(10$\bar{1}$0)-oriented AlN whose outermost Al atoms each carry one NH$_2$ and whose outermost N atoms each carry one H, surface N atom (bonded to 2 H and Al, and to Al of the adsorbate; donating 2 H bonds to N; 0.1 Å above the adsorbate-free surface's top heavy atom) beside intact adsorbed AlMe3, adsorbed at an areal density of 1.08/nm² by r2SCAN on r2SCAN+rVV10 geometries → net Bader charge of the nitrogen atom in the ground state -1.70 e, final-state Bader charge of N, including the core-hole charge -1.48 e